Simulation summary

Crystal	Space group	Method	Compression modulus [GPa]
Sr2SiN2F2	P-3m1	DFT-PBEsol	64
Ru2YGeSi	I4mm	MACE-MPA-0 (machine-learned potential)	125